Calculated properties

Within r²SCAN-D4//ωB97X-D3(BJ), the reactant adduct of the vapor-phase abstraction step MoF6 + SiCl3 → MoF5 + SiCl3F (doublet state) (remark: not checked against measurements) is found to have a relative enthalpy at 298 K (vs. separated reactants) of -6.1 kJ/mol.
Within PBE0-D3(BJ)//ωB97X-D3(BJ), the initial complex of IrCl3 with Zn(C2H5)2 on the gas-phase ligand-exchange pathway to Ir(C2H5)Cl2 + Zn(C2H5)Cl (triplet state) (remark: not checked against measurements; strong spin-orbit coupling is left out) is found to have a relative enthalpy at 298 K (vs. separated reactants) of -67.2 kJ/mol.
the reactant complex of the gas-phase oxygen transfer Ru(chd)(CO)2 + N2O → RuO(chd)(CO)2 + N2 (singlet; chd: 1,3-cyclohexadiene) was studied in ωB97M-V//ωB97X-D3(BJ) (remark: not checked against measurements), where its relative enthalpy at 298 K (vs. separated reactants) equals -53.6 kJ/mol.
an intermediate of the gas-phase ligand exchange CoCp2 + AlCl3 → CoCpCl + AlCpCl2 (doublet, with both the old and the new bonds) was studied in PBE0-D3(BJ)//ωB97X-D3(BJ) (remark: not checked against measurements), where its relative enthalpy at 298 K (vs. separated reactants) equals -54.3 kJ/mol.
Within ωB97M-V//ωB97X-D3(BJ), the reactant complex of the gas-phase abstraction Ru(EtCp)(dmpd) + OH → Ru(cyclo[C(CH2CH2)CHCHCHCH])(dmpd) + H2O (doublet; dmpd: 2,4-dimethylpentadienyl) (remark: not checked against measurements) is found to have a relative enthalpy at 298 K (vs. separated reactants) of -134.8 kJ/mol.
Within PBE0-D3(BJ)//ωB97X-D3(BJ), the product adduct in the gas-phase ligand-exchange reaction of VOCl3 with Zn(C2H5)2 to give VO(C2H5)Cl2 and Zn(C2H5)Cl (multiplicity = 1) (remark: not checked against measurements) is found to have a relative enthalpy at 298 K (vs. separated reactants) of -90.5 kJ/mol.
Within PBE0-D3(BJ)//ωB97X-D3(BJ), an intermediate in the oxidative addition reaction Ru(CH2CHCH2)2 + SiH2Cl2 → RuH(CH2CHCH2)2(SiHCl2) in the gas phase (S = 0, new bonds formed and old bonds not yet broken) (remark: not checked against measurements) is found to have a relative enthalpy at 298 K (vs. separated reactants) of -170.0 kJ/mol.
Within ωB97M-V//ωB97X-D3(BJ), the reactant complex of the gas-phase oxidative addition Ru(dmbd)(CO)2 + SiH2Cl2 → RuH(SiHCl2)(dmbd)(CO)2 (singlet; dmbd: 2,3-dimethylbutadiene) (remark: not checked against measurements) is found to have a relative enthalpy at 298 K (vs. separated reactants) of -58.6 kJ/mol.